Computed values

compound & symmetry & system & functional & remark & result \\
\hline
ZnSe (zinc selenide) & - & silicon hopping between interstitial positions, net charge 0 & RPA+ on r²SCAN's orbitals & r2SCAN's gap at that k-point is only 0.35 eV in one structure, and the RPA is unsure at small gaps; this method missed its lab check & 3D migration barrier 0.64 eV \\
GaS & C2/m & - & DFT-HSE06 & - & calculated E$_g$ (monolayer) 3.34 eV \\
hexagonal NdAuSb & No. 194 & (0001) slab, terminated by a half-occupied layer of Nd over Sb & DFT-r2SCAN & - & directionally averaged tensile surface stress 0.0 N/m \\
monoclinic V$_3$(P$_2$S$_6$)$_2$ & No. 5 & (101) slab, terminated by 2 P over 2 S & r²SCAN+rVV10 & - & specific surface energy 0.57 J/m2 \\
yttrium gallium garnet (Y$_3$Ga$_5$O$_{12}$) & - & Cl$_\text{O}$ & r²SCAN with HSE06 band edges & - & number of singly occupied orbitals in the +1 charge state 0.00; number of singly occupied orbitals in the 0 charge state 1; number of singly occupied orbitals in the -1 charge state 0.00 \\
orthorhombic Au$_2$O(SeO$_3$)$_2$ & No. 32 & H$_\text{i}$ & r²SCAN+rVV10 with HSE06 band edges & - & zero-phonon energy for hole capture at a centre of charge 0 2.06 eV; Franck–Condon shift for hole capture at charge 0 0.42 eV; PL peak position for radiative hole capture by the 0 charge state 1.64 eV; emission bandwidth at 300 K for hole capture by a center of charge 0 0.42 eV \\
GaP (gallium phosphide) & - & indium hopping between interstitial positions, singly positive & DFT-r2SCAN & - & 3D migration barrier 1.20 eV \\
orthorhombic Ca$_2$TiO$_4$ & No. 62 & Al$_\text{Ti}$ & DFT-HSE06 & further charges may be stable & trap level E$_t$ − E$_v$ (0/+1) 0.78 eV; trap depth E$_c$ − E$_t$ (0/+1) 5.05 eV; trap level E$_t$ − E$_v$ (-1/0) 1.32 eV; trap depth E$_c$ − E$_t$ (-1/0) 4.51 eV \\
La4As2O3S6 & Iba2 & (100) surface, ending in As (out of AsS) over S, S, S (out of AsS) and La & DFT-r2SCAN & - & outward displacement of the outermost As atoms relative to the slab centre 0.24 Å \\
monoclinic As2Se3 & P21/c & Se vacancy, site 4e at 0.13 0.62 0.6 & DFT-HSE06 & further charges may be stable & trap level E$_t$ − E$_v$ (0/+2) 0.34 eV; trap depth E$_c$ − E$_t$ (0/+2) 1.74 eV; trap level E$_t$ − E$_v$ (-1/0) 1.86 eV; trap depth E$_c$ − E$_t$ (-1/0) 0.21 eV \\
Mn0.5Y0.5CoGe & Pnma & random alloy & DFT-r2SCAN & - & site-averaged size of the atomic-sphere spin moment on manganese 3.83 Bohr magnetons; site-averaged size of the atomic-sphere spin moment on yttrium 0.05 Bohr magnetons; site-averaged size of the atomic-sphere spin moment on cobalt 0.90 Bohr magnetons \\
stannite Cu$_2$CdSiTe$_4$ & No. 121 & Cu$_\text{Si}$, in the growth that favours it most & r²SCAN+rVV10 with HSE06 band edges & further charges may be stable & defect formation energy ΔH$_D$,q (q = -2, E$_F$ = E$_V$) 2.28 eV; defect formation energy ΔH$_D$,q (q = -3, E$_F$ = E$_V$) 3.66 eV \\
monoclinic AsS$_2$ & No. 4 & N$_\text{S}$, site 2a at 0.32 0.51 0.98, in the growth that favours it most & r²SCAN+rVV10 with HSE06 band edges & - & ΔH$_f$ (E$_F$ = E$_{VBM}$ + E$_g$/2) 3.05 eV \\
Ba3SrS4 & P4/mmm & (001) surface, ending in BaS over BaS and BaS, from the bulk band edges & r²SCAN+rVV10 & - & electron affinity (EA) 2.03 eV \\
monoclinic LiGeTaO$_5$ & No. 15 & (001) slab, terminated by a half-occupied layer of LiGeO over O, from the bulk band edges & DFT-HSE06 & - & ionization energy 8.57 eV \\
triclinic Pr$_2$MoB$_2$O$_9$ & No. 2 & Mg$_\text{Pr}$, site 2i at 0.13 0.42 0.31 & r²SCAN with HSE06 band edges & - & PL FWHM (300 K, electron capture, initial charge 0) 0.78 eV \\
monoclinic zirconia & - & Y$_\text{Zr}$-H$_\text{i}$ associate & PBE0 & - & association energy (energy cost of separating the pair) for Y$_\text{Zr}^{0}$ + H$_\text{i}^{+1}$ -> (Y$_\text{Zr}$-H$_\text{i}$)$^{+1}$ 0.20 eV; association energy (energy cost of separating the pair) for Y$_\text{Zr}^{-1}$ + H$_\text{i}^{+1}$ -> (Y$_\text{Zr}$-H$_\text{i}$)$^{0}$ 0.34 eV; association energy (energy cost of separating the pair) for Y$_\text{Zr}^{-1}$ + H$_\text{i}^{-1}$ -> (Y$_\text{Zr}$-H$_\text{i}$)$^{-2}$ -0.10 eV \\
tetragonal Sr$_2$Au$_3$Ga$_4$Si & No. 115 & (112) slab, terminated by AuGa over Sr$_2$AuGa$_2$Si & DFT-r2SCAN & - & work function Φ 3.81 eV \\
thortveitite-type calcium pyroarsenate & No. 12 & (110) slab, terminated by 2 O over Ca, from the bulk band edges & DFT-HSE06 & - & electron affinity (EA) 2.00 eV \\
rhombohedral Ba$_6$SrZr(BO$_3$)$_6$ & No. 148 & (11-20) slab, terminated by a half-occupied layer of Ba$_2$O$_2$ over Ba & DFT-r2SCAN & - & energy of filled surface states above the top of the valence band 0.28 eV; directionally averaged tensile surface stress 0.6 N/m \\
cementite-type Cr$_3$C & - & dilute solid solution of silver & DFT-r2SCAN & it replaces Cr & dissolution energy at saturation 2.78 eV; volume change ΔV 6.6 Å³ per solute atom \\
Ti3TaO8 & P2 & - & DFT-r2SCAN & - & energy above the convex hull 7 meV atom⁻¹; E$_{coh}$ 6.97 eV/atom; crystallographic density D$_x$ 5.87 g cm⁻³; E$_{form}$ (SOC) -3.237 eV/atom \\
tetragonal Mg$_4$RhCu & No. 97 & (100) slab, terminated by a half-occupied layer of RhCu over 2 Mg & DFT-r2SCAN & - & directionally averaged tensile surface stress 0.8 N/m \\
hexagonal SmMgPt & No. 189 & neutral V$_\text{Pt}$, site 2d at 1/3 2/3 0.5, Pt-rich & DFT-r2SCAN & - & unrelaxed formation energy E$_f$ 3.23 eV; change in total magnetization ΔM (4f moments not counted) 0.0 Bohr magnetons \\
monoclinic Ag$_4$HgGe$_2$S$_7$ & No. 9 & hole self-trapping & DFT-r2SCAN & no self-trapped carrier was found & self-trapping energy E$_{ST}$ 0.00 eV \\
Hg2P2Se6 & C2/c & interstitial H & DD-RSH-CAM & - & trap level E$_t$ − E$_v$ (-1/+1) 1.57 eV; trap depth E$_c$ − E$_t$ (-1/+1) 0.57 eV \\
LaPdSiN & P4/nmm & (001) surface, ending in N over La & DFT-r2SCAN & - & work function Φ 2.11 eV \\
monoclinic CrSbTe$_4$ & No. 12 & - & r²SCAN+rVV10 & - & average volume per atom 28.9 A^3/atom \\
AgGaS$_{0.5}$Se$_{1.5}$ & No. 122 & configurationally random alloy & DFT-HSE06 & - & calculated band gap including spin-orbit coupling 1.55 eV; calculated E$_g$ bowing factor 0.19 eV \\
orthorhombic LaRhIn$_2$ & No. 63 & (112) slab, terminated by In over Rh & DFT-r2SCAN & - & work function Φ 3.74 eV \\
Ba2Ga6O11 & Pnnm & C on O's site, site 8h at 0.14 0.95 0.16, in the growth that favours it most & r²SCAN with HSE06 band edges & further charges may be stable & defect formation energy ΔH$_D$,q (q = -2, E$_F$ = E$_V$) 11.04 eV \\
trigonal YAlTeO$_6$ & No. 163 & Cr$_\text{Te}$ & DFT-HSE06 & further charges may be stable & trap level E$_t$ − E$_v$ (0/+1) 1.34 eV; trap depth E$_c$ − E$_t$ (0/+1) 4.29 eV; trap level E$_t$ − E$_v$ (-1/0) 1.68 eV; trap depth E$_c$ − E$_t$ (-1/0) 3.95 eV; trap level E$_t$ − E$_v$ (-2/-1) 2.65 eV; trap depth E$_c$ − E$_t$ (-2/-1) 2.99 eV \\